Calculated properties

crystal, symmetry, case, method, remark, result
saddle point for the gas-phase NiCl2 + SiH(CH3)3 → NiHCl + SiCl(CH3)3 ligand-exchange reaction, -, triplet pathway, ωB97X-D3(BJ), -, absolute frequency of the imaginary mode 149 cm⁻¹; Ni···Si separation in the additional bonding contact between the reactants 2.90 angstrom; Ni-Si MBO (additional reactant–reactant bond) 0.20; q_Hirshfeld (first reactant fragment) -0.11 e; Nα − Nβ on the first reactant fragment 1.83
N at the Σ11 (113)[1-10] symmetric tilt grain boundary in fcc Ag, -, one solute atom per 0.70 nm², GGA-PBEsol, only its sign in r2SCAN was checked against measurements, "Rice-Wang strengthening energy per solute atom (positive = strengthening, negative = embrittling), solute in its most stable site on either fracture surface -0.23 eV"
"Ge(100)-(2×1) with 0.5 ML SH and 0.5 ML H (one of each on every dimer, SH all on one side of the row)", -, "band of the S-H stretch of weakly hydrogen-bonded SH bonded to Ge (one mode per cell) at the reacting site after the step S-H* + SiMe3(NMe2) → S-SiMe3* + HNMe2, 1.3 nm² supercell", rev-vdW-DF2, the product may have lower forms, bond length averaged over the stretching bonds 1.369 angstrom
bulk BAs (F-43m) in which 1.56% of the arsenic sites are occupied by carbon (impurity density 5.7×10²⁰ cm⁻³), -, "periodic charge-neutral doping, pristine r2SCAN lattice constants, SOC not included", r²SCAN, the same calculation in HSE06 missed its lab check, "m*h,opt 0.331 m_0; bare plasma frequency ωp 1.54 eV"
monoclinic zirconium dioxide, -, "O-site Se (SeO), net charge +3, electron spin 1/2, host O site with 3 bonds to Zr averaging 2.09 Å, symmetry close to C1", HSE, this charge is never the stable one, total oxygen spin population 0.46 electrons; total selenium spin population 0.48 electrons; total zirconium spin population 0.06 electrons
Ru in place of one Si atom 0.4 Å below the Sc-terminated ScSi(010) surface, -, axes c < a < b, RPBE on rescaled rev-vdW-DF2 geometries, "the same calculation in rev-vdW-DF2 missed its lab check on pure metals; reference state: run without spin, though it may be magnetic", segregation energy relative to the equivalent site 5.4 Å below the surface (negative if this site is favored) -0.19 eV
hydroxylated anatase TiO2(001) surface (4.7 terminal OH/nm²), -, "surface O atom (bonded to H and Ti, and to Al of the adsorbate; donating an H bond to O; level with the adsorbate-free surface's top heavy atom) beside intact adsorbed AlMe3, surface coverage 0.78 nm⁻²", r²SCAN+rVV10, "the real surface's full reconstruction is left out; at best metastable, as a reacted form is lower", O–H bond length 1.02 angstrom; O–Ti bond length 1.85 angstrom; O–Al bond length to the adsorbate 1.93 angstrom; H···O distance of the donated hydrogen bond 1.49 angstrom
wurtzite gallium(III) nitride, P63mc, "Mg–vacancy complex (MgGa–VGa), total magnetic moment 2 μB for q = 0 and 3 μB for q = -1, metastable configuration at q = 0", HSE, may be a broken-symmetry spin state; the spin is unsure; such energies were too low in their lab check, "classical (Franck-Condon) emission energy for radiative electron capture at charge 0 1.75 eV; vertical electron photoionization energy of the defect in charge state -1 2.66 eV; Eem^vert (h⁺ capture, initial q = -1) 0.55 eV; vertical photoionisation energy for hole release from charge state 0 1.46 eV"
five-coordinate site of α-AlF3(01-12), -, "ligand transfer F* + NbCl5 → Cl* + NbFCl4, which hands Cl to a top Al atom (originally bonded to 5 F), surface unit cell of 1.92 nm²", r²SCAN+rVV10, this method missed its lab check on barriers; no saddle was found; the ligand ends on another atom, activation barrier relative to the adsorbed state 1.86 eV
gaseous AsEt2, -, name: diethylarsenic, binary-encounter-Bethe (BEB) theory on G0W0 levels//ωB97X-D3(BJ), this method missed its lab check, maximum total ionisation cross section by electron impact 16.8 Å²
Ni3Si (trinickel silicide), Pm-3m, interstitial W (W_i), r²SCAN, not checked against measurements; it pushes an atom of Ni off its site, solution energy of W relative to bulk W 5.13 eV
amorphous In-Ga-O with In:Ga = 1:2, -, "In atom (with a share of the trapped electrons; neighbours O at 2.09, 2.15, 2.16 and 2.45 Å; nearest metal Ga at 2.54 Å; 2.69 Å from the defect) at an O vacancy holding one H (charge -1; as H on metal; the missing O was bonded to 3 In and 1 Ga; nearest metals Ga at 1.8 Å, In at 2.2 Å, In at 2.4 Å, In at 2.7 Å and Ga at 2.8 Å)", r²SCAN, "such values missed their lab check, which had only other elements; a learned potential made the glass; metals trap two of the electrons, and in HSE06 such forms are almost never as stable as charge +1; includes a lasting rearrangement of the glass", ¹¹⁵In quadrupole coupling C_Q (eQV_zz/h) -486 MHz; quadrupolar asymmetry 0.24
bulk InSb (F-43m) in which 1.56% of the antimony sites are occupied by sulfur (impurity density 2.3×10²⁰ cm⁻³), -, "periodic dopant array, charge state q = 0, cell fixed to the undoped r2SCAN+rVV10 lattice, no SOC", LAK on r²SCAN geometries, not checked against measurements; the sampled k-points may miss some valleys, electron Fermi energy (EF − Ec) with the donors replaced by host atoms and their electrons compensated by jellium 0.762 eV
"Sc_Al in Al3Ta(110) (Al termination, depth 1.1 Å)", -, -, BEEF-vdW on rescaled rev-vdW-DF2 geometries, the same calculation in rev-vdW-DF2 missed its lab check on pure metals, reaction energy ΔE for host + Sc(s) → Sc-substituted host + Al(s) 0.54 eV; segregation energy relative to the equivalent site 4.0 Å below the surface (negative if this site is favored) -0.14 eV
Al(111) with 25% of its top-layer atoms replaced by Mn, -, -, RPBE, the added element's arrangement is assumed, electron work function 3.97 eV
cubic yttria, Ia-3, "N–Si complex (NO–SiY), defect charge 0, C1 point symmetry", r²SCAN, -, d(N–Si) at the defect 1.739 angstrom; ⟨d(Si–O)⟩ over 3 O neighbors of the defect Si 1.724 angstrom; total magnetic moment (spin contribution) 0 Bohr magnetons